luzonite Ga0.75Al0.25As, Co_Ga, ordered alloy by HSE06 (remark: this charge state isn't settled) -> dNN(Co–As) at q = -1 2.42 Å, displacement of Co from the lattice site in charge state -1 0.00 Å
ordered AlSb0.5As0.5 in P-4m2, #115, Co_Al, ordered alloy by HSE06 -> dNN(Co–As) at q = 0 2.44 Å, displacement of Co from the lattice site in charge state 0 0.09 Å, dNN(Co–As) at q = -1 2.46 Å, displacement of Co from the lattice site in charge state -1 0.05 Å